DFT results

* VIrCuGa in F-43m, #216: PET-OMat-S (machine-learned potential) min. optical phonon freq. at Γ (imag. as negative) 106.8 1/cm
* TaMo$_{3}$Se$_{7}$Te in P3m1, #156, neutral Se vacancy (VSe) (site 2 of 7), simulation box of 36 atoms: rVV10 N(E) within ~0.4 eV of E$_{F}$ 0.202 states/eV per atom
* TaFe$_{4}$Al$_{3}$ in P4/mmm, #123: DFT (PBEsol) N(E) within ~0.4 eV of E$_{F}$ 0.788 states/eV per atom, spin polarization near the Fermi level -45.59 %, maximum local spin moment 0.750 μ_B
* Zn$_{2}$Si$_{2}$As$_{3}$P in C2, #5: HSE06 hybrid DFT energy of mixing ΔE$_{mix}$ (reference states: ZnSiP$_{2}$ and ZnSiAs$_{2}$, both in space group I-42d) 4.042 meV per atom
* W$_{6}$AgRh$_{17}$ in C2, #5: HISS N(E) within ~0.4 eV of E$_{F}$ 0.479 states/eV per atom
* LuTaN$_{2}$O in Pmc2$_{1}$, #26, neutral N vacancy (VN) (site 2 of 3), simulation box of 40 atoms: r2SCAN meta-GGA theoretical widest DOS gap near the Fermi level E$_{F}$ 1.484 eV, theoretical occupied-unoccupied gap 0.000 eV
* KScSeTe (11-20) surface in R3m, #160, slab thickness = 4.1 Å: AM05 IP 4.82 eV
* HfSeHBr, neutral Hf vacancy (VHf) in a sheet, relative to the pure elements, supercell of 36 atoms: PET-OMat-S (machine-learned potential) formation energy E$_{f}$ 6.80 eV
* Sc2PAs in R-3m, N substituting for P, 1 in 13: PET-MAD-S 1.6 (machine-learned potential) ΔE$_{sub}$ 0.61 eV
* KTlI$_{2}$ in C2/m, #12: r2SCAN meta-GGA Debye temperature derived from elastic moduli 109.8 K
* Ca$_{4}$BiTe$_{2}$Br (100) surface in I4/mmm, #139, slab thickness = 9.4 Å: HSE06 hybrid DFT theoretical energy band gap 1.89 eV
* Ta$_{2}$Al$_{3}$, (100)-oriented slab, roughly 9 Å in thickness, outermost Al sites occupied by Ge: DFT (PBEsol) ⟨d$_{NN}$⟩ 2.650 Å, thickness t measured between outermost atomic centres 8.359 Å, distance from a substituted site to the nearest host atom in the film 2.646 Å
* Ag$_{2}$WSe$_{4}$ in I-42m, #121: r2SCAN meta-GGA (remark: doubtful: it includes the strain energy of another functional's geometry) ΔH$_{f}$ -0.28 eV atom⁻¹
* ZnNi2Se4 in I41/amd, neutral Zn interstitial, 28-atom cell, from the pure elements: WC (remark: doubtful: it includes the strain energy of another functional's geometry) formation energy E$_{f}$ -0.01 eV
* RbVN$_{2}$ in I-42d, #122: optB86b-vdW electron effective mass 0.37 m₀
* Sc$_{4}$ZrCu$_{5}$ (101) surface in P4/mmm, #123, slab thickness = 12.6 Å: r2SCAN meta-GGA N(E) within ~0.2 eV of E$_{F}$ 0.852 states/eV per atom